Computed values

Task: estimate the r2SCAN+rVV10 result for a-HfO2–TiO2–Al2O3 (80.4 mol% HfO2, 13.8 mol% TiO2, 5.8 mol% Al2O3) (remark: a learned potential made the glass).
Answer: clamped-ion relative permittivity 4.40 and εs 21.1

Task: estimate the r2SCAN+rVV10 result for a-As49Sb16Se13S22 (at.%) (remark: a learned potential made the glass).
Answer: clamped-ion relative permittivity 10.9 and εs 17.5

Task: estimate the r2SCAN+rVV10 result for a-TiO2–Nb2O5–Sc2O3–ZrO2 (74.3 mol% TiO2, 13.8 mol% Nb2O5, 6 mol% Sc2O3, 6 mol% ZrO2) (remark: a learned potential made the glass).
Answer: clamped-ion relative permittivity 5.25 and εs 30.2

Task: estimate the r2SCAN+rVV10 result for a-Al2O3–B2O3–SiO2 (42.3 mol% Al2O3, 20.3 mol% B2O3, 37.4 mol% SiO2) (remark: a learned potential made the glass).
Answer: clamped-ion relative permittivity 2.44 and εs 5.76

Q: What does r2SCAN+rVV10 give for a-Ge25Sb17Te14Se44 (at.%) (remark: a learned potential made the glass)?
A: The clamped-ion relative permittivity is 10.7 and the εs is 22.8.

Task: estimate the r2SCAN+rVV10 result for a-Al2O3–SiO2–MgO (39.9 mol% Al2O3, 50.3 mol% SiO2, 9.8 mol% MgO) (remark: a learned potential made the glass).
Answer: clamped-ion relative permittivity 2.56 and εs 6.93

Q: What does r2SCAN+rVV10 give for a-Al2O3–P2O5–SiO2 (53.5 mol% Al2O3, 21.9 mol% P2O5, 24.6 mol% SiO2) (remark: a learned potential made the glass)?
A: The clamped-ion relative permittivity is 2.48 and the εs is 5.82.

Q: What does r2SCAN+rVV10 give for a-SiO2–Al2O3 (90.1 mol% SiO2, 9.9 mol% Al2O3) (remark: a learned potential made the glass)?
A: The clamped-ion relative permittivity is 2.19 and the εs is 4.15.

Task: estimate the r2SCAN+rVV10 result for amorphous Al50Hf39Sc11 oxynitride with 47% N (remark: a learned potential made the glass).
Answer: clamped-ion relative permittivity 4.76 and εs 17.8

Task: estimate the r2SCAN+rVV10 result for amorphous Sb35Ge25Se40 (remark: a learned potential made the glass).
Answer: clamped-ion relative permittivity 15.5 and εs 27.4

Task: estimate the r2SCAN+rVV10 result for amorphous Ge26S74 (remark: a learned potential made the glass).
Answer: clamped-ion relative permittivity 4.31 and εs 5.59

Q: What does r2SCAN+rVV10 give for a-In2O3–WO3–GeO2–SiO2 (48.1 mol% In2O3, 26.7 mol% WO3, 16.3 mol% GeO2, 8.9 mol% SiO2) (remark: a learned potential made the glass)?
A: The clamped-ion relative permittivity is 3.90 and the εs is 14.5.

Task: estimate the r2SCAN+rVV10 result for a-Ta2O5–SiO2–HfO2 (35.1 mol% Ta2O5, 37.8 mol% SiO2, 27 mol% HfO2) (remark: a learned potential made the glass).
Answer: clamped-ion relative permittivity 3.60 and εs 13.0

Q: What does r2SCAN+rVV10 give for a-Ta2O5–SiO2 (47.1 mol% Ta2O5, 52.9 mol% SiO2) (remark: a learned potential made the glass)?
A: The clamped-ion relative permittivity is 3.34 and the εs is 11.1.

Task: estimate the r2SCAN+rVV10 result for amorphous Sb53Te22S18Se7 (remark: a learned potential made the glass).
Answer: clamped-ion relative permittivity 17.2 and εs 49.4

Q: What does r2SCAN+rVV10 give for a-ZrO2–Nb2O5–Al2O3 (71 mol% ZrO2, 16.1 mol% Nb2O5, 12.9 mol% Al2O3) (remark: a learned potential made the glass)?
A: The clamped-ion relative permittivity is 4.51 and the εs is 20.9.

Task: estimate the r2SCAN+rVV10 result for a-HfO2–Sc2O3–Al2O3 (73.4 mol% HfO2, 14.6 mol% Sc2O3, 12 mol% Al2O3) (remark: a learned potential made the glass).
Answer: clamped-ion relative permittivity 4.09 and εs 16.8

Q: What does r2SCAN+rVV10 give for a-Ge5As27Se68 (at.%) (remark: a learned potential made the glass)?
A: The clamped-ion relative permittivity is 7.31 and the εs is 9.73.

Task: estimate the r2SCAN+rVV10 result for a-ZrO2–SiO2 (70 mol% ZrO2, 30 mol% SiO2) (remark: a learned potential made the glass).
Answer: clamped-ion relative permittivity 3.87 and εs 15.8

Q: What does r2SCAN+rVV10 give for a-Ge20Si30Te19Se31 (at.%) (remark: a learned potential made the glass)?
A: The clamped-ion relative permittivity is 9.28 and the εs is 13.1.

Q: What does r2SCAN+rVV10 give for amorphous Si94Al6 oxide (remark: a learned potential made the glass; the cells have voids)?
A: The clamped-ion relative permittivity is 2.14 and the εs is 3.89.

Q: What does r2SCAN+rVV10 give for a-Al2O3–HfO2–Sc2O3 (38.8 mol% Al2O3, 45 mol% HfO2, 16.3 mol% Sc2O3) (remark: a learned potential made the glass)?
A: The clamped-ion relative permittivity is 3.59 and the εs is 14.5.

Task: estimate the r2SCAN+rVV10 result for a-As29Sb35S36 (at.%) (remark: a learned potential made the glass).
Answer: clamped-ion relative permittivity 12.9 and εs 23.8

Q: What does r2SCAN+rVV10 give for a-SiO2–Al2O3–ZrO2 (56.6 mol% SiO2, 25.8 mol% Al2O3, 17.6 mol% ZrO2) (remark: a learned potential made the glass)?
A: The clamped-ion relative permittivity is 2.71 and the εs is 7.45.